Calculated properties

According to DFT (r2SCAN), an interstitial hydrogen atom neighboring a nitrogen vacancy defect (H_i–v_N) in h-BN (P63/mmc, no. 194) (expt. lattice, Q = 0) (remark: the vacancy's electrons may be shared out unevenly) has an avg. Bader charge (2 B sites, 3.9 Å from defect center) of 2.21 e.
According to DFT (r2SCAN), B_i migration in Mo2C (Pbcn, no. 60) (highest saddle point along the three-dimensional migration path, B adjacent to 1 C and 2 Mo) has a q_Bader(B) of 0.07 e and a V_Bader(B) of 6.6 Å^3.
At the DFT (r2SCAN) level, a sulfur dopant on a carbon site neighboring a boron dopant on a carbon site (S_C–B_C) in 4H-SiC (P63mc, no. 186) (4H polytype, charge -1, on the C site with 4 Si at 1.88 to 1.90 Å and the C site with 4 Si at 1.89 Å, atom: B with 4 Si at 1.87 to 1.92 Å, part of the defect) shows a B Bader charge q (ground state) of -2.62 e.
At the r2SCAN on r2SCAN+rVV10 geometries level, a B atom (in BCl2; bonded to 2 Cl, and to Ge of the surface) of reacted BCl3 (split into BCl2 (on Ge) and Cl (on Si)) on clean Si0.5Ge0.5(100)-p(2×2) with buckled dimers (adsorbate coverage of 0.82 per nm²) (remark: one random arrangement of the alloy; other products may be lower; less sure, as electrons probably drifted into a level that the hole pulls down) shows a B Bader charge (core-hole state, incl. hole charge) of 0.09 e and a Bader electron gain ΔN of the adsorbate in response to core ionization (overestimates the transferred charge) of 0.92.